First-principles data

NdAgSn (space group P6_3mc); r2SCAN meta-GGA; worst-axis ρ0λ: 164 ×10⁻¹⁶ Ω m²
Mg3Co2P2 (space group Cmcm); r2SCAN meta-GGA; worst-axis ρ0λ: 59.2 ×10⁻¹⁶ Ω m²
Cu3Te2S2 (space group C2/m); r2SCAN meta-GGA; worst-axis ρ0λ: 32.3 ×10⁻¹⁶ Ω m²
TaFeCo (space group Imma); r2SCAN meta-GGA; worst-axis ρ0λ: 10.4 ×10⁻¹⁶ Ω m²; degree of spin polarization of the current: 37 %
MnNi2PdPt (space group P2_1/m); r2SCAN meta-GGA; worst-axis ρ0λ: 14.6 ×10⁻¹⁶ Ω m²; degree of spin polarization of the current: 62 %
Ti2Nb5Rh (space group Pbam); r2SCAN meta-GGA; worst-axis ρ0λ: 15.2 ×10⁻¹⁶ Ω m²
NbVIr2 (space group P4/mmm); r2SCAN meta-GGA; worst-axis ρ0λ: 24.9 ×10⁻¹⁶ Ω m²
BaMnC (space group P4/nmm); r²SCAN+rVV10; worst-axis ρ0λ: 250 ×10⁻¹⁶ Ω m²
BaAg4Zn4 (space group I4/m); r2SCAN meta-GGA; worst-axis ρ0λ: 20.3 ×10⁻¹⁶ Ω m²
Ti3Nb2In2 (space group C2/m); r2SCAN meta-GGA; worst-axis ρ0λ: 33.6 ×10⁻¹⁶ Ω m²; degree of spin polarization of the current: 14 %
La3AgZn3 (space group Imm2); r2SCAN meta-GGA; worst-axis ρ0λ: 28.3 ×10⁻¹⁶ Ω m²
TbPtIn (space group P-62m); r2SCAN meta-GGA; worst-axis ρ0λ: 23.8 ×10⁻¹⁶ Ω m²
La2BC2 (space group C2/m); r2SCAN meta-GGA; worst-axis ρ0λ: 25.0 ×10⁻¹⁶ Ω m²
UPu2N4 (space group Pbam); r2SCAN meta-GGA; worst-axis ρ0λ: 78.3 ×10⁻¹⁶ Ω m²; degree of spin polarization of the current: 100 %
Au6SnBi (space group Pmm2); r2SCAN meta-GGA; worst-axis ρ0λ: 18.9 ×10⁻¹⁶ Ω m²
SrMgAg2Sn2 (space group P-3m1); r2SCAN meta-GGA; worst-axis ρ0λ: 21.2 ×10⁻¹⁶ Ω m²